Calculated properties

r²SCAN run on BaDy2NiO5 (space group No. 71) finished: magnon bandwidth W = 74 meV, maximum magnon velocity v_max = 42 km/s
r²SCAN run on CsPtTeO6 (space group P312) finished: magnon bandwidth W = 16 meV
r²SCAN run on Ti4NbCo3 (space group Pmmm) finished: magnon bandwidth W = 585 meV, magnon stiffness = 1830 meV Å², A_exch = 9.7 pJ/m
r²SCAN run on Y12Co6Si (space group No. 204) finished: magnon bandwidth W = 342 meV
r²SCAN run on Nb3Cr2Ru (space group P4/mmm) finished: magnon bandwidth W = 352 meV
r²SCAN run on HfZrFe2 (space group Fm-3m) finished: magnon bandwidth W = 389 meV, maximum magnon velocity v_max = 75 km/s
r²SCAN run on Cu2MnTe2 (space group F-43m) finished: magnon bandwidth W = 8.2 meV
r²SCAN run on BiMn3O8 (space group P4332) finished: magnon bandwidth W = 123 meV